Formula & Space group & Theory & max. atomic spin moment ms [μ_B] \\
\hline
FeGeO3 clinopyroxene & C2/c & r²SCAN & 3.660 \\